First-principles data

Compound, System, Method, Remark, Length of the shortest adsorbate-to-surface N-La bond [Å], "Shortest N-H···O hydrogen bond length, from adsorbate H to acceptor O [Å]", "Largest N-H bond length change, adsorbed minus free molecule [Å]"
NH2* on hexagonal La2O3(0001) hydroxylated to 10.0 OH per nm², associative (non-dissociative) adsorption at 0.83 nm⁻², r2SCAN+rVV10, "one of several forms of this termination; the surface is metastable, as it has a lower form", 2.73, 2.14, 0.005